Formula  Space group  Case  Method  Result
Ac2MgGeO6  R-3  -  HSE  magnetic moment 0.0 μB per atom
Zr₂O₂N  P-3m1  -  r²SCAN  mean surface energy of the equilibrium shape 0.59 J/m²; share of the equilibrium shape on its main form of face 54 %; flatness of the equilibrium shape 2.63; elongation of the equilibrium shape 1; sphericity of the equilibrium shape 0.73; formation energy of a 5 nm particle -2.723 eV per atom
Mo₂O₃  Pbca  -  r²SCAN+U  shear modulus 64 GPa; Young's modulus 173 GPa
RaHfN2  P4/nmm  -  a fit to the RPA's screening (on r²SCAN's bands)  inverse range of the screening 1.36 Å⁻¹
ZnB2O4  R-3  (0001) surface  r²SCAN  surface energy 0.6 J/m²
LiCa₂IBr₂ClF  P-1  -  r²SCAN+rVV10  magnetic moment 0.0 μB per atom
Ca7CuZn8O16  Pmn21  -  GGA-PBEsol  formation energy -2.0 eV per atom
PdBi₃  P-1  non-spin-polarized  r²SCAN  volume 28 Å³ per atom
KCu₂PSe₄  P2₁3  -  r²SCAN+rVV10  volume 24 Å³ per atom
CuSc₃O₆  R-3  -  r²SCAN  density 4.32 g/cm³; energy above competing phases 40 meV/atom; cohesive energy 6.31 eV/atom
CsMg2(BF4)5  R3m  -  r²SCAN  volume 13 Å³ per atom
Y₅As₆  R-3m  non-spin-polarized  r²SCAN  volume 24 Å³ per atom
La₂CoScO₆  P2₁/c  -  r²SCAN  shear modulus 92 GPa; Young's modulus 235 GPa
Sb16Se21S3  P-1  -  r²SCAN+rVV10  volume 28 Å³ per atom
NaCu₃Ti₄O₁₂  P-1  -  r²SCAN  shear modulus 67 GPa; Young's modulus 176 GPa
Rb₂NaLiCa₄I₁₂  P2₁/c  -  HSE  calculated band gap 4.9 eV